DFT results

Compound  Symmetry  System  Theory  Remark  Result  experimental value
tungsten hemiboride  I4/mcm  -  DFT (r2SCAN)  -  enthalpy of formation -0.3 eV per atom  formation enthalpy = -66.9 kJ/mol, or -0.231 eV/atom (tetragonal, 298 K)
Pb<sub>3</sub>ZrTi<sub>2</sub>O<sub>9</sub>  Cmmm  at 4 GPa  DFT (PBE)  -  m<sub>e</sub>* 0.68 m0  -
scandium orthoniobate  P-4m2  -  DFT (PBE)  doubtful  m<sub>e</sub>* 0.62 m0  -
CdMnTe2  Pmmm  -  TPSS  -  magnetization M 0.0 μB per atom  -
WReSe2Te2  P3m1  -  r2SCAN+D3(BJ)  -  cell volume per atom 23 Å3/atom  -
Sc<sub>7</sub>InN<sub>8</sub>  P2/m  biaxially strained by +3% in the (001) plane  r2SCANh  -  calculated smallest direct gap 1.303 eV  -
LiZnF<sub>3</sub>  Pnma  -  DFT (PBEsol)  -  calculated band-gap energy 4.0 eV  -
GaAl3As4  Pmm2  -  DFT (PBEsol)  -  isotropic aggregate V<sub>S</sub> 3.133 km/s; Debye temperature Θ<sub>D</sub> from the average sound velocity 364.9 K  -
ScYTa<sub>2</sub>O<sub>8</sub>  C2  -  SevenNet-l3i5+D3(BJ) (machine-learned potential)  -  Voigt–Reuss–Hill shear modulus 65.17 GPa; Young's modulus (Voigt–Reuss–Hill average) 172.0 GPa  -
Sc<sub>2</sub>Ge<sub>2</sub>Te<sub>5</sub>  P-3m1  -1.2% strain applied along the [0001] axis  rev-vdW-DF2  -  energy relative to the unstrained structure 0.653 meV per atom; σ<sub>uniaxial</sub> (tensile > 0) -0.593 GPa  -
LiBSTe  Pmm2  -  PBE+D3(BJ)  doubtful: it includes the strain energy of another functional's geometry  enthalpy of formation -0.4 eV per atom  -
copper difluoride  -  isolated sheet, at the lattice parameters of AgF<sub>2</sub>  rSCAN  -  E<sub>vac</sub> − E<sub>VBM</sub> 7.9 eV  -
MgCdTe<sub>2</sub>  P3m1  biaxially strained by -1.5% in the (0001) plane  WC  -  hole effective mass (harmonic mean over directions) 0.278 m0  -
fluorite-type CoSi2  Fm-3m  -  DFT (PBEsol)  -  mean density of states in a window of roughly ±0.2 eV centred on E<sub>F</sub> 0.350 states/eV per atom; avg. Fermi velocity v<sub>F</sub> 7.383 10⁵ m/s  -
lithium bismuthate  C2/m  -  DFT (PBEsol)  doubtful  static dielectric constant ε<sub>0</sub> 12  -
Sn5Ge3  P-43m  -  DFT (PBEsol)  -  Voigt–Reuss–Hill shear modulus 27.31 GPa; Young's modulus (Voigt–Reuss–Hill average) 69.10 GPa; C<sub>11</sub> 75.18 GPa; C<sub>12</sub> 35.91 GPa; C<sub>44</sub> 34.07 GPa; VRH Poisson's ratio 0.265  -